{"compound": "alpha-AlCl4Cu", "system": "Al antisite on the Cu site", "method": "r2SCAN with HSE06 band edges", "remark": "further charges may be stable", "zero phonon line (electron capture at charge +1) [eV]": 2.78, "relaxation energy (electron capture at charge +1) [eV]": 1.51, "mean phonon energy (electron capture at charge +1) [meV]": 29, "lower bound on the Huang Rhys factor (electron capture at charge +1)": 52.0, "classical barrier to nonradiative capture (electron capture at charge +1) [eV]": 0.26, "emission peak if radiative (electron capture at charge +1) [eV]": 1.26}
{"compound": "zincblende AsIn", "space_group": "F-43m, #216", "system": "In self-interstitial, under the most favorable growth conditions for the defect", "method": "r2SCAN+rVV10 with HSE06 band edges", "remark": "further charges may be stable", "formation energy with Fermi level in mid gap [eV]": 1.85}
{"compound": "(100)-oriented Cl3Cs2O3Re surface", "space_group": "Pnma, #62", "system": "top layer Cs, then O", "method": "r2SCAN+rVV10", "surface energy [J/m2]": 0.23}
{"compound": "FeSnF6", "space_group": "P-1", "system": "(101) surface, ending in F over 2 F", "method": "r2SCAN+U", "moment within spheres of topmost atoms (Fe) [μB]": 3.42}